Simulation summary

Q: What does PBEsol give for Pb3Zn3TeS2Se3 (space group P31m)?
A: The calculated lowest direct band-gap energy E_dir is 1.181 eV.